Calculated properties

## BaIr2B2 (I4/mmm)
PBEsol + SOC results
superconducting Tc (mu* = 0.10): 0.00 K
superconducting Tc (mu* = 0.16): 0.00 K